DFT results

Compound  Symmetry  Case  Method  Density of states within about 0.4 eV of the Fermi level [states/eV per atom]
zirconium molybdenum nitride ZrMoN2  #148  V_Mo^0 center (site 1 of 2), 48 atoms per supercell  OFR2  0.328